Simulation summary

We ran r2SCAN+rVV10 on 4 layers of GaS stacked AbbA BccB CbbC BaaB (anion sites in capitals) (sites labeled bottom to top, uppercase for anions and lowercase for cations) (remark: not checked against measurements) and found that its V_2 − V_1 (mean electrostatic potential at each layer's atoms, layers numbered from the bottom) is -4.0 mV, its interlayer charge transfer (electrons moving from layer 1 up to layer 2) is 0.49 ×10¹² cm⁻², its V_3 − V_2 (mean electrostatic potential at each layer's atoms, layers numbered from the bottom) is 0.3 mV, its interlayer charge transfer (electrons moving from layer 2 up to layer 3) is -0.01 ×10¹² cm⁻², its V_4 − V_3 (mean electrostatic potential at each layer's atoms, layers numbered from the bottom) is -17.2 mV and its interlayer charge transfer (electrons moving from layer 3 up to layer 4) is 0.55 ×10¹² cm⁻².
We ran r2SCAN+rVV10 on a 4-layer stack of MoSi2N4 in AbBcBbA CaAbAaC AbBcBbA BcCaCcB stacking (sites labeled bottom to top, uppercase for anions and lowercase for cations) (remark: not checked against measurements) and found that its V_2 − V_1 (mean electrostatic potential at each layer's atoms, layers numbered from the bottom) is -122.9 mV, its interlayer charge transfer (electrons moving from layer 1 up to layer 2) is 2.65 ×10¹² cm⁻², its V_3 − V_2 (mean electrostatic potential at each layer's atoms, layers numbered from the bottom) is 128.8 mV, its interlayer charge transfer (electrons moving from layer 2 up to layer 3) is -2.67 ×10¹² cm⁻², its V_4 − V_3 (mean electrostatic potential at each layer's atoms, layers numbered from the bottom) is 126.1 mV and its interlayer charge transfer (electrons moving from layer 3 up to layer 4) is -2.65 ×10¹² cm⁻².
When a 4-layer stack of GaSe in AbbA CaaC AccA CbbC stacking (sites labeled bottom to top, uppercase for anions and lowercase for cations) is calculated with LDA (remark: not checked against measurements), the V_2 − V_1 (mean electrostatic potential at each layer's atoms, layers numbered from the bottom) is 42.2 mV, the V_3 − V_2 (mean electrostatic potential at each layer's atoms, layers numbered from the bottom) is 0.0 mV and the V_4 − V_3 (mean electrostatic potential at each layer's atoms, layers numbered from the bottom) is -42.2 mV.
We ran rev-vdW-DF2 with spin-orbit coupling on a 6-layer stack of WSe2 in AbA BcB AbA BcB CaC AbA stacking (sites lettered from the bottom, anions in capitals) (remark: not checked against measurements) and found that its V_2 − V_1 (mean electrostatic potential at each layer's atoms, layers numbered from the bottom) is -40.4 mV, its V_3 − V_2 (mean electrostatic potential at each layer's atoms, layers numbered from the bottom) is 49.5 mV, its V_4 − V_3 (mean electrostatic potential at each layer's atoms, layers numbered from the bottom) is -51.4 mV, its V_5 − V_4 (mean electrostatic potential at each layer's atoms, layers numbered from the bottom) is -53.1 mV and its V_6 − V_5 (mean electrostatic potential at each layer's atoms, layers numbered from the bottom) is -61.5 mV.
When 6L MoS2 with AbA-BcB-CaC-AbA-CaC-AbA stacking (sites labeled bottom to top, uppercase for anions and lowercase for cations) is calculated with rev-vdW-DF2 with spin-orbit coupling (remark: not checked against measurements), the V_2 − V_1 (mean electrostatic potential at each layer's atoms, layers numbered from the bottom) is -53.0 mV, the V_3 − V_2 (mean electrostatic potential at each layer's atoms, layers numbered from the bottom) is -63.2 mV, the V_4 − V_3 (mean electrostatic potential at each layer's atoms, layers numbered from the bottom) is -61.6 mV, the V_5 − V_4 (mean electrostatic potential at each layer's atoms, layers numbered from the bottom) is 60.1 mV and the V_6 − V_5 (mean electrostatic potential at each layer's atoms, layers numbered from the bottom) is -70.2 mV.
When a 5-layer stack of H-MoTe2 in AbA BcB AbA CaC AbA stacking (sites labeled bottom to top, uppercase for anions and lowercase for cations) is calculated with optB86b-vdW (remark: not checked against measurements), the V_2 − V_1 (mean electrostatic potential at each layer's atoms, layers numbered from the bottom) is -42.3 mV, the V_3 − V_2 (mean electrostatic potential at each layer's atoms, layers numbered from the bottom) is 52.7 mV, the V_4 − V_3 (mean electrostatic potential at each layer's atoms, layers numbered from the bottom) is 54.1 mV and the V_5 − V_4 (mean electrostatic potential at each layer's atoms, layers numbered from the bottom) is -60.6 mV.